According to r2SCAN+SOC, CdGaSbSe [No. 160] has a hole effective mass (harmonic mean over directions) of 0.068 m_0.

At the DFT-PBEsol level, Sn2SiTeSe2S [Cm] shows a hole effective mass (harmonic mean over directions) of 0.195 m_0.

According to SOGGA, a two-dimensional crystal of HfPtSe6Sn [No. 146] (3 monolayers) has a hole effective mass (harmonic mean over directions) of 0.303 m_0.

According to r2SCAN+D3(BJ)-ATM, ordered TiPtS3Te0.5Se0.5 [No. 1] has a hole effective mass (harmonic mean over directions) of 0.676 m_0.

At the DFT-r2SCAN level, BiGaO3 [Pnma] shows a hole effective mass (harmonic mean over directions) of 1.235 m_0.

According to DFT-PBEsol, Cs2BaCdHgS4 [Cm] (remark: doubtful) has a hole effective mass (harmonic mean over directions) of 1.494 m_0.

According to DFT-PBEsol, Ag2Al2SO3 [C2] has a hole effective mass (harmonic mean over directions) of 1.827 m_0, an isotropic shear modulus μ (Hill approximation) of 24.85 GPa, an aggregate Young's modulus Y (VRH) of 68.42 GPa, a highest phonon frequency at q = 0 for the cell used in the calculation of 844.2 cm-1, a Poisson's ratio from the Hill-averaged bulk and shear moduli of 0.377 and a longitudinal wave speed c_L in a polycrystal of 4.968 km/s.

At the DFT-r2SCAN level, BiGe2Na2SbTe6 [No. 8] shows a hole effective mass (harmonic mean over directions) of 0.515 m_0.